DFT results

Compound & Symmetry & System & Method & Remark & γ_surf [J/m^2] \\
\hline
CaScSe2 & P4/nmm & (100) surface, 4.0 Å film & HSE & doubtful: it includes the strain energy of another functional's geometry & 0.73 \\